Computed values

We ran r2SCAN on SnPt4Pd2 (P1) and found that its mean Bader effective charge QB of Pd is -0.02 e, its mean Bader effective charge QB of Pt is -0.28 e and its mean Bader effective charge QB of Sn is 1.17 e.
When IrFe2Sr3O9 (C2/m) is calculated with r²SCAN+U, the mean Bader effective charge QB of Sr is 1.63 e, the mean Bader effective charge QB of Fe is 1.91 e, the mean Bader effective charge QB of Ir is 2.24 e and the mean Bader effective charge QB of O is -1.22 e.
We ran r2SCAN on Ni3Pd2In8 (Cmmm) and found that its mean Bader effective charge QB of Ni is -0.46 e, its mean Bader effective charge QB of Pd is -0.86 e and its mean Bader effective charge QB of In is 0.39 e.
We ran r²SCAN+rVV10 on TlCdSb (Pnma) and found that its mean Bader effective charge QB of Cd is 0.31 e, its mean Bader effective charge QB of Tl is 0.31 e and its mean Bader effective charge QB of Sb is -0.62 e.